Computed values

PBEsol predicts that the beryllium cadmium tin arsenide BeCdSn2As4 (I-4) has a modulus of rigidity (Hill average) of 31.25 GPa, an E_VRH of 79.96 GPa, an elastic modulus C11 of 86.93 GPa, an elastic modulus C12 of 47.02 GPa, an elastic modulus C13 of 46.06 GPa and an elastic modulus C33 of 91.61 GPa.
vdW-DF3-opt2 gives the lanthanum palladium platinum nitride La4PdPtN4 (Cmmm) a modulus of rigidity (Hill average) of 57.11 GPa, an E_VRH of 148.3 GPa, a highest Gamma-point phonon wavenumber of the calculated cell of 541.6 cm^-1, an alloy formation enthalpy from the I4/mmm parent compounds La2PtN2 and La2PdN2 of -0.898 meV/atom, a Poisson's ratio (Hill) of 0.298 and a longitudinal wave velocity of the polycrystalline aggregate of 4.815 km/s.
HSE06 gives Sr2VInAl2S8 (P-42m) a modulus of rigidity (Hill average) of 18.75 GPa, an E_VRH of 47.76 GPa, a max. atomic spin moment m_s of 1.839 μB, an alloy formation enthalpy from the P4/nbm parent compounds SrVAlS4 and SrInAlS4 of 3.424 meV/atom, a Poisson's ratio (Hill) of 0.274 and a longitudinal wave velocity of the polycrystalline aggregate of 4.407 km/s.
rVV10 gives As2 F12 Zn1 (P-1) a modulus of rigidity (Hill average) of 15.49 GPa, an E_VRH of 38.42 GPa and a Poisson's ratio (Hill) of 0.240.
SevenNet-0 (machine-learned potential) predicts that the cesium rubidium iodide Cs2RbI3 (Immm) has a modulus of rigidity (Hill average) of 2.61 GPa, an E_VRH of 7.19 GPa, a Poisson's ratio (Hill) of 0.381, a longitudinal wave velocity of the polycrystalline aggregate of 1.955 km/s, a polycrystalline transverse sound velocity of 0.858 km/s and a θ_D^el of 74.82 K.
MACE-MPA-0 (machine-learned potential) predicts that MnFe2Ni intermetallic (P3m1) has a modulus of rigidity (Hill average) of 72.85 GPa, an E_VRH of 186.5 GPa, an elastic modulus C11 of 258.7 GPa, an elastic modulus C12 of 121.9 GPa, an elastic modulus C13 of 47.78 GPa and an elastic modulus C33 of 317.6 GPa.
PET-MAD-S 1.6 (machine-learned potential) gives ordered CuAlSTe0.75Se0.25 (Pm) a modulus of rigidity (Hill average) of 27.80 GPa, an E_VRH of 72.51 GPa, a highest Gamma-point phonon wavenumber of the calculated cell of 436.6 cm^-1, an alloy formation enthalpy from the Ama2 parent compounds CuAlSTe and CuAlSSe of -0.072 meV/atom, a Poisson's ratio (Hill) of 0.304 and a longitudinal wave velocity of the polycrystalline aggregate of 4.681 km/s.
SevenNet-l3i5 (machine-learned potential) predicts that Au2 Co2 Mn2 N1 Ni2 (Fmmm) has a modulus of rigidity (Hill average) of 25.55 GPa, an E_VRH of 71.23 GPa, a highest Gamma-point phonon wavenumber of the calculated cell of 564.1 cm^-1, an alloy formation enthalpy from the I4/mmm parent compounds Mn2Ni4Au2N and Mn2Co4Au2N of 10.88 meV/atom, a Poisson's ratio (Hill) of 0.394 and a longitudinal wave velocity of the polycrystalline aggregate of 3.621 km/s.
PET-MAD-S 1.6 (machine-learned potential) predicts that the lanthanum iridium platinum phosphide La2Ir2Pt2P3 (I-4m2) has a modulus of rigidity (Hill average) of 56.22 GPa, an E_VRH of 147.9 GPa, an elastic modulus C11 of 216.9 GPa, an elastic modulus C12 of 95.55 GPa, an elastic modulus C13 of 92.64 GPa and an elastic modulus C33 of 208.4 GPa.
EAM (force field) predicts that CoPt3Cu3 intermetallic (R3m) has a modulus of rigidity (Hill average) of 49.24 GPa, an E_VRH of 135.0 GPa, an elastic modulus C11 of 254.0 GPa, an elastic modulus C12 of 140.2 GPa, an elastic modulus C13 of 127.2 GPa and an elastic modulus C33 of 267.6 GPa.
rVV10 predicts that 1T-ZrS2 has a modulus of rigidity (Hill average) of 24.41 GPa, an E_VRH of 60.61 GPa, an elastic modulus C11 of 131.7 GPa, an elastic modulus C12 of 27.66 GPa, an elastic modulus C13 of 11.16 GPa and an elastic modulus C33 of 43.03 GPa.
PET-MAD-S 1.6 (machine-learned potential) predicts that ordered ZnTe0.2S0.4Se0.4 (P1) has a modulus of rigidity (Hill average) of 30.18 GPa, an E_VRH of 77.94 GPa, a highest Gamma-point phonon wavenumber of the calculated cell of 301.3 cm^-1, an alloy formation enthalpy from the C2 parent compounds Zn5S3Se2 and Zn5Te3Se2 of 15.30 meV/atom, a Poisson's ratio (Hill) of 0.291 and a longitudinal wave velocity of the polycrystalline aggregate of 4.525 km/s.